{"formula": "a Si vacancy with added 4 H near the interface of amorphous SiO2 on amorphous InGaZnO4", "case": "1.8 Å into the amorphous SiO2 from interface 1", "xc": "HSE06", "remark": "one site in one model", "net spin moment (charge state 0) [μB]": 0.00}
{"formula": "reaction Hf(NH3)Cp2Cl* → HfCp2Cl* + NH3* on Hf/N-terminated HfN(100)", "xc": "rev-vdW-DF2", "Hf-N distance in the transition state (breaking bond) [Å]": 2.92, "magnitude of the transition state's imaginary frequency (rigid slab) [cm-1]": 181, "net Bader charge on the adsorbate in the transition state [e]": -0.45, "zero-point correction to the forward barrier [eV]": 0.03}
{"formula": "hydroxylated (001) face of anatase-phase TiO₂ bearing 4.7 terminal OH groups per square nanometer", "case": "C atom (in CH3O3S; bonded to 3 H and S) of reacted MeSO3H (split into CH3O3S (on Ti) and H (on O)), θ = 0.78 nm⁻²", "xc": "PBEsol ΔSCF on r2SCAN+rVV10 geometries", "remark": "not checked against measurements; the real surface's full reconstruction is left out; other products may be lower", "core-level C 1s binding-energy shift (relative to C bonded to 3 H and S in gaseous MeSO3H) [eV]": -0.58}
{"formula": "α-quartz SiO₂", "case": "As–C defect pair (As_{Si}–C_{O}), N↑ − N↓ equivalent to 1 μB at q = +2 and 0 μB at q = +1", "xc": "r2SCAN", "remark": "it has rearranged away from the named sites; the same atoms are lower as another defect; this method missed its lab check", "transition level above valence band (+2/+1) [eV]": 0.30, "transition level below conduction band (+2/+1) [eV]": 6.31}
{"formula": "wurtzite GaN", "case": "Be–Be defect pair (Be_{Ga}–Be_{Ga}), charge -1, spin 1/2, about Cs symmetry, nucleus: N with 1 Be at 1.77 Å and 2 Ga at 1.94 Å, with the most spin", "xc": "r2SCAN on HSE06 geometries", "quadrupole coupling eQVzz/h of ¹⁴N [MHz]": 4.50, "net spin on the atom (in its Voronoi cell) [electrons]": 0.788}
{"formula": "Ni5Al3", "sg": "Cmmm", "case": "randomly placed Al vacancies, 6.2 per 100 lattice sites, or 17% of the Al sites, begun with parallel moments", "xc": "PBEsol", "typical distance from Al to the nearest Al [Å]": 2.75, "typical distance from Al to the nearest Ni [Å]": 2.39, "typical distance from Ni to the nearest Ni [Å]": 2.44}
{"formula": "C₂H₄/RhAl(110) adsorption system (Al/Rh-terminated, 4.0 Al(CH₃)/nm² preadsorbed)", "case": "1.01 nm² surface supercell", "xc": "rev-vdW-DF2", "remark": "this method missed its lab check on clean surfaces; the layer rearranges into a lower form than its reference", "adsorption energy (negative if bound) [eV]": -1.00, "change in adsorption energy from the clean surface (positive if weaker) [eV]": 0.10}
{"formula": "Pd₂Si", "sg": "P6̄2m", "case": "solute Cu atoms, rich limits from the elemental reference phases or the onset of spontaneous vacancy formation, neglecting secondary compound phases", "xc": "r2SCAN", "remark": "not checked against measurements; this route is in doubt", "equilibrium activation energy of diffusion as an interstitial, from its most stable site (Pd-rich) [eV]": 2.71, "equilibrium activation energy of diffusion as an interstitial, from its most stable site (Si-rich) [eV]": 2.34}
{"formula": "amorphous Ga-Zn oxide (Ga:Zn = 1:5)", "case": "Zn atom (bonded to 4 O; 2.85 Å from the defect) at an O vacancy holding one H (charge +1; as H on metal; the missing O was bonded to 1 Ga and 3 Zn; nearest metals Zn at 1.9 Å, Ga at 2.0 Å, Zn at 2.0 Å, Zn at 2.4 Å and Zn at 3.1 Å)", "xc": "r2SCAN", "remark": "such values missed their lab check; a learned potential made the glass", "quadrupole coupling C_Q of ⁶⁷Zn [MHz]": -27.8, "field-gradient asymmetry η": 0.63}
{"formula": "amorphous In-Ga oxide (In:Ga = 1:2)", "case": "O atom (of a hydroxyl; neighbours Ga at 1.94 Å (which has 4 O), Ga at 2.04 Å (6 O), In at 2.46 Å (3 O); H at 0.982 Å; 0.98 Å from the defect) at interstitial H (charge -1; as a hydroxyl; nearest metals Ga at 2.5 Å, Ga at 2.6 Å, In at 2.9 Å, In at 3.1 Å and Ga at 3.3 Å)", "xc": "HSE06 ΔSCF on r2SCAN geometries", "remark": "a learned potential made the glass; it may ionize in a larger cell; metals trap two of the electrons, and in HSE06 such forms are almost never as stable as charge +1; without the cell's charged background, about 0.2 eV higher per unit of positive charge", "core-level O 1s binding-energy shift (relative to its element's mean in the defect-free film) [eV]": 1.48}
{"formula": "ferroelectric t-PbTiO₃(001) (P4mm) between (001)-oriented iron plates with no voltage across them", "case": "17 cation planes, PbO-terminated, bcc Fe electrodes strained to the film, abrupt single-domain model, planes numbered from the interface P points away from", "xc": "r2SCAN+rVV10", "remark": "not checked against measurements", "out-of-plane polar cation-anion offset in cation plane 7 [Å]": 0.41, "out-of-plane polar cation-anion offset in cation plane 8 [Å]": 0.30, "out-of-plane polar cation-anion offset in cation plane 9 [Å]": 0.41, "out-of-plane polar cation-anion offset in cation plane 10 [Å]": 0.30, "out-of-plane polar cation-anion offset in cation plane 11 [Å]": 0.40, "out-of-plane polar cation-anion offset in cation plane 12 [Å]": 0.30}
{"formula": "COOH adsorbed on Al-terminated Ni2Al3(10-11)", "xc": "rev-vdW-DF2", "net Bader charge on the adsorbate [e]": -1.00, "work function change on adsorption (one adsorbate per 1.21 nm²) [eV]": -0.29, "highest harmonic wavenumber of the adsorbate [cm-1]": 3469}
{"formula": "H-covered (0001̄) surface of AlN", "case": "reaction GaH(g) + H* → GaH2* (insertion in a surface bond) at a surface N atom, three-quarters of the surface atoms H-terminated, A = 1.00 nm² per cell", "xc": "r2SCAN+rVV10", "Ga-N distance at the transition state (a bond that the reaction forms) [Å]": 3.07, "Ga-H distance at the transition state (a bond that the reaction forms) [Å]": 1.72, "N-H distance at the transition state (a bond that the reaction breaks) [Å]": 1.61, "lower bound on the transition state's imaginary frequency [cm-1]": 985}
{"formula": "amorphous In-Ga-Zn oxide (In:Ga:Zn = 1:3:6)", "case": "Zn atom (bonded to 4 O at 1.91 to 2.07 Å), defect-free, quenched sample 6", "xc": "HSE06 on r2SCAN geometries", "remark": "such values missed their lab check; a learned potential made the glass", "quadrupole coupling C_Q of ⁶⁷Zn [MHz]": 30.9}
{"formula": "reaction [CH3][N]1[SiH]2[N]([CH3])[C]12[CH3]* → cyclo[C(CH3)N(CH3)SiHN(CH3)]* on Co(0001)", "xc": "harmonic transition-state theory on r2SCAN+rVV10//rev-vdW-DF2", "remark": "the same calculation in rev-vdW-DF2 missed its lab check on barriers; it probably has a faster way to split; an earlier saddle may be higher; further bonds break past the saddle", "log10 of the forward rate constant in s⁻¹ (200 °C)": 2.3, "log10 of the forward rate constant in s⁻¹ (300 °C)": 3.5, "log10 of the forward rate constant in s⁻¹ (400 °C)": 4.4, "log10 of the backward rate constant in s⁻¹ (300 °C)": 11.1, "log10 of the reaction probability per collision from the gas (300 °C)": 0.0}
{"formula": "reaction Sc(MeCp)3* → Sc(cyclo[C(CH2)CHCHCHCH])(MeCp)2* + H* on Al/Sc-terminated Al3Sc(111) precovered with 3.4 C2H5 per nm²", "case": "2.03 nm² surface supercell", "xc": "RPBE//rev-vdW-DF2", "remark": "the surface itself rearranges; the layer rearranges into a higher form than its reference, and a lower one may exist", "energy of the transition state less that on the clean surface, both relative to the gas [eV]": 1.74}